First-principles data

hydroxylated α-cristobalite SiO₂(101) with 4.9 single silanols per nm², etch step (*O)2(*S)SiF + HF(g) + H2O(g) → (*O)(*S)SiF2 + *OH + H2O(g) (HF breaking the Si-O back bond, with H2O as the proton's relay; S in place of one of the site's O neighbours), cell area 1.63 nm²; RPBE//r²SCAN+rVV10 (remark: not checked against measurements); co-adsorption energy of both molecules before reaction (negative if bound): -0.60 eV; reaction energy (from the separated reactants to the separated products): 0.40 eV; reaction energy (from the separated reactants to the separated products, at the best site found): -0.03 eV; reaction energy (from the separated reactants to the adsorbed products, before desorption): 0.43 eV
H-Si(100) surface (2×1, 1 H on each dimer atom), etch step (*O)2(*SiH)SiF + HF(g) + H2O(g) → (*O)(*SiH)SiF2 + *OH + H2O(g) (HF breaking the Si-O back bond, with H2O as the proton's relay; O inserted in two of its back bonds), in-plane cell area of 1.18 nm²; HSE06-D3(BJ)//r²SCAN+rVV10 with a CCSD(T) cluster correction (remark: not checked against measurements); co-adsorption energy of both molecules before reaction (negative if bound): -0.71 eV; reaction energy (from the separated reactants to the separated products): -0.41 eV; reaction energy (from the separated reactants to the adsorbed products, before desorption): -0.69 eV; desorption energy of the gaseous product: 0.28 eV